Crystal	Space group	Functional	Result
CaIn₂Si₂O₈	P3̄c1	PBE	formation energy per atom -2.36 eV per atom
Pb₃Ta₂O₈	C2	HSE06	calculated bandgap energy 4.18 eV